formula; space group; case; method; remark; result
Al2SbAs; P-4m2; Au on Al's site, an ordered alloy, with the pure elements as reservoirs; HSE; not checked against measurements; "ground-state defect charge for EF − EV = Eg/2 0.00 e; formation energy (charge -1, Fermi level at VBM) 2.64 eV; formation energy (charge -2, Fermi level at VBM) 3.74 eV"
isolated iron adatom on an unsupported 2H-MoTe₂ monolayer; -; -; HSE; a charge is only barely stable; "charge state with the lowest formation energy at midgap EF 1 e; largest stable q (signed) 1 e; lowest accessible stable charge state q -1 e"
free-standing 2H-MoS₂ monolayer containing Ni_Mo beside V_S; -; -; r²SCAN+rVV10; -; charge state with the lowest formation energy at midgap EF 0.00 e
an adatom of Ti on free-standing monolayer TiS3; -; -; rev-vdW-DF2; -; charge state with the lowest formation energy at midgap EF 1 e
paired Nb_W and C_Se substitutionals at adjacent sites in free-standing monolayer 2H-WSe₂; -; -; rev-vdW-DF2; -; charge state with the lowest formation energy at midgap EF -1 e
one Al adatom on the S-terminated face of free-standing Janus MoSSe monolayer (2H phase); -; -; HSE; -; "charge state with the lowest formation energy at midgap EF 1 e; largest stable q (signed) 1 e; lowest accessible stable charge state q 0.00 e"